Computed values

r2SCAN+rVV10 predicts that PbP2N4 (011) in Pna2_1 has a surface energy per unit area of 1.41 J/m2.

vdW-DF3-opt2 gives Ba2Pb4(OH)2S5 in R-3m a work function difference ΔΦ between the two faces of a free-standing layer of 0.00 eV.

r2SCAN meta-GGA predicts that ordered Zr0.5Ti0.5Co2 in F-43m has a magnetic moment per atom of 0.68 Bohr magnetons per atom.

r2SCAN+U predicts that KNiIO6 in P312 has a magnetic moment per atom of 0.00 Bohr magnetons per atom.

r2SCAN meta-GGA predicts that samarium nickel silicide (SmNiSi2) in Cmcm (remark: 4f moments left out) has a magnetic moment per atom of 0.00 Bohr magnetons per atom.

r2SCAN meta-GGA predicts that barium palladium silicide (Ba2Pd6Si) in Fm-3m has a magnetic moment per atom of 0.00 Bohr magnetons per atom.

HSEsol predicts that Cu2BeSiTe4 in I-4 has a volume of 24.4 Å³ per atom.

r2SCAN meta-GGA predicts that Zr2(CN2)N2 in P2_1/c has a magnetic moment per atom of 0.00 Bohr magnetons per atom.

r2SCAN meta-GGA predicts that calcium hafnium oxide (CaHf15O31) in P1 has an E_form of -3.72 eV per atom.

r2SCAN meta-GGA predicts that the (21-32) surface plane of Sr-Zn compound SrZn5 in P6/mmm has a vacuum work function of 3.43 eV.

HSE06 hybrid DFT predicts that Ga5Al4SbAs8 in Imm2 has a magnetic moment per atom of 0.00 Bohr magnetons per atom.

r2SCAN meta-GGA predicts that LiCoC4O4 in P-43m has a calculated density of 1.72 g/cm^3, an energy above the lowest-energy combination of other phases of 338 meV/atom and a cohesive energy of 5.66 eV per atom.

a learned potential, quasi-harmonic to first order, on a structure that the potential relaxed and DFT didn't predicts that Ru3Ir2ZnSi4 in C2/m has a direction-averaged linear CTE at 300 K (MLIP) of 8.8 ×10⁻⁶ K⁻¹, a mean αL (ML potential, 300–1000 K) of 9.4 ×10⁻⁶ K⁻¹, a Grüneisen parameter γ at 300 K (MLIP) of 2.36 and a MLIP-predicted isochoric thermal pressure coefficient at 300 K of 6.95 MPa/K.

r2SCAN+rVV10 predicts that manganese zirconium selenide (MnZr3Se7) in P-3 has a weighted surface energy of the Wulff shape of 0.50 J/m2, a relative area of the most exposed facet family in the Wulff construction of 37 %, a flatness of the Wulff construction of 2.09, a degree of elongation of the equilibrium particle shape of 1, a sphericity of the Wulff shape of 0.84 and a formation energy at a particle size of 5 nm of -1.328 eV per atom.

r2SCAN meta-GGA predicts that barium cadmium hafnium oxide (Ba2CdHfO5) in Ima2 has an E_form of -2.89 eV per atom.

r2SCAN meta-GGA predicts that Mg9Zn3GeSe13 (12-32) in R3 has a surface energy per unit area of 0.52 J/m2.

DD-r2SCANH with spin-orbit coupling predicts that copper beryllium aluminum oxide (CuBeAlO3) in R-3m has a computed bandgap energy of 4.36 eV.

r2SCAN meta-GGA predicts that FeNi8Ga3 in P4/mmm has a volume of 11.2 Å³ per atom.

r2SCAN meta-GGA gives the (010) surface plane of yttrium indium aluminum oxide (YInAl2O6) in Pmn2_1 a surface energy per unit area of 1.53 J/m2.

r2SCAN+rVV10 gives sodium copper sulfide (NaCu5S3) in P6_322 a calculated density of 5.13 g/cm^3, an energy above the lowest-energy combination of other phases of -7 meV/atom, a cohesive energy of 3.88 eV per atom and an electronic DOS g(EF) of 0.06 per eV per atom.

r2SCAN meta-GGA gives barium palladium silicide (BaPd5Si) in P4/mmm an incompressibility of 107 GPa.

r2SCAN+U+rVV10 gives Cu12Al13Ge3O31(OH) in Pm a volume of 9.9 Å³ per atom.

r2SCAN+rVV10 predicts that molybdenum rhenium osmium arsenide (MoRe16OsAs42) in Cm has a computed bandgap energy of 0.00 eV.

r2SCAN+rVV10 gives the (21-31) surface plane of lithium platinum scandium iodide (LiPtSc6I12) in R-3 (remark: may be polar) a surface energy per unit area of 0.27 J/m2.